Calculated properties

| formula | space group | theory | result |
|---|---|---|---|
| RbCoC4O4 | I-4 | DD-PBE0 | theoretical minimum direct band gap 6.915 eV |
| orthorhombic Zn2La3YO8 | Amm2, orthorhombic | DFT-HSE06 | theoretical minimum direct band gap 2.042 eV; median ħω of optical transitions 9.410 eV |